DFT results

[DFT-PBEsol] ZrFeNiPd3 in R3m (remark: doubtful: the cell and its end members may not have kept one structure): enthalpy of mixing ΔH_mix from the F-43m end members ZrFeNi4 and ZrFePd4 = -1.209 meV atom⁻¹